According to r2SCAN, Au2PdCa (P4/mmm, tetragonal) has a plasma frequency of 5.30 eV, a rms Fermi velocity of 9.05 ×10⁵ m/s, a resistivity times mean free path of 17.8 ×10⁻¹⁶ Ω m², a lowest plasma frequency of 4.15 eV, a highest plasma frequency of 5.79 eV and a resistivity times mean free path along best axis of 16.0 ×10⁻¹⁶ Ω m².

According to r2SCAN, NiPd3Sb2 (Cmc21) has a permittivity at 633 nm (ε1) of -5.6 and a permittivity at 633 nm (ε2) of 21.

According to r2SCAN+SOC, YHBrCl (P-6m2, hexagonal) has a valence spin splitting of 2 meV and a conduction spin splitting of 0.00 meV.

At the r2SCAN level, CrMo7 (R-3m, rhombohedral) shows a resistivity times mean free path along worst axis of 16.6 ×10⁻¹⁶ Ω m².